DFT results

compound; case; functional; remark; result
gaseous HfF3(NMe2); name: (dimethylamido)trifluorohafnium; ωB97M-V//ωB97X-D3(BJ); a structure keeps a stray imaginary mode; positive-ion energy change on relaxing from the neutral's geometry -0.52 eV
gaseous Ge(OH)(OiPr); name: hydroxo(isopropoxo)germanium; ωB97M-V//ωB97X-D3(BJ); -; positive-ion energy change on relaxing from the neutral's geometry -0.58 eV
gaseous RuS2; name: ruthenium disulfide; ωB97M-V//ωB97X-D3(BJ); "a ground state's spin is unsure; spin-contaminated"; energy change on relaxation and rearrangement of the cation after vertical ionization -1.39 eV
gaseous WH5; name: tungsten pentahydride; ωB97M-V//ωB97X-D3(BJ); -; "energy change on relaxation and rearrangement of the cation after vertical ionization -0.30 eV; E(anion, optimized) − E(anion, neutral geometry) -0.41 eV"
gaseous MoSCl2; name: dichlorosulfidomolybdenum; ωB97M-V//ωB97X-D3(BJ); -; "positive-ion energy change on relaxing from the neutral's geometry -0.27 eV; E(anion, optimized) − E(anion, neutral geometry) -0.29 eV"
gaseous SnO(OH); name: hydroxooxotin; ωB97M-V//ωB97X-D3(BJ); -; "energy change on relaxation and rearrangement of the cation after vertical ionization -1.54 eV; E(anion, optimized) − E(anion, neutral geometry) -0.33 eV"
gaseous GaCl2(OSiH3); name: dichloro(siloxo)gallium; ωB97M-V//ωB97X-D3(BJ); -; "positive-ion energy change on relaxing from the neutral's geometry -0.99 eV; E(anion, optimized) − E(anion, neutral geometry) -1.47 eV"
gaseous CF2Cl2; name: dichlorodifluoromethane; ωB97M-V//ωB97X-D3(BJ); -; positive-ion energy change on relaxing from the neutral's geometry -0.51 eV
gaseous SeMe2; name: dimethylselenium; ωB97M-V//ωB97X-D3(BJ); -; positive-ion energy change on relaxing from the neutral's geometry -0.04 eV
gaseous MoOF; name: fluorooxomolybdenum; ωB97M-V//ωB97X-D3(BJ); -; "positive-ion energy change on relaxing from the neutral's geometry -0.16 eV; E(anion, optimized) − E(anion, neutral geometry) -0.04 eV"
gaseous BMe3; name: trimethylborane; ωB97M-V//ωB97X-D3(BJ); -; positive-ion energy change on relaxing from the neutral's geometry -0.94 eV
gaseous Sn(CF3); name: (trifluoromethyl)tin; ωB97M-V//ωB97X-D3(BJ); -; "positive-ion energy change on relaxing from the neutral's geometry -0.08 eV; E(anion, optimized) − E(anion, neutral geometry) -0.10 eV"